Calculated properties

## GeSi7 (Cm), -0.8% biaxial strain in the (010) plane
GLLB-SC results
calculated minimum vertical band gap: 1.266 eV

## Mo3Co3Ru2 (Pmm2)
AM05 results
magnetization M: 0.33 Bohr magnetons per atom

## W2Mo2Se3Te5 (Cm), at 8 GPa
evGW0@r2SCAN results
calculated band gap Eg: 0.69 eV

## TaMnNi6 (P4/mmm)
rVV10 results
formation energy from the elements: -0.23 eV/atom

## CdHgZn2Te4 (Pm)
r2SCAN meta-GGA results
Debye temperature from elastic constants: 183.2 K

## Mn3Fe3Co2Pt2 (P4mm)
DFT (PBEsol) results
mean atomic volume: 12.1 Å³/atom

## C6H4Br2O2Se (Pc)
DFT-LDA results
remark: doubtful
harmonic average of the effective mass of holes over crystal directions: 5.188 mₑ

## CuGeF4 (C2/c), at 9 GPa
r2SCAN meta-GGA results
mean atomic volume: 11.7 Å³/atom